Calculated properties

formula, symmetry, case, theory, energy of cleavage [J m-2]
Janus SnSSe, "P3m1, #156", "two-dimensional structure, 1 monolayer", PBE+D3(BJ), 0.34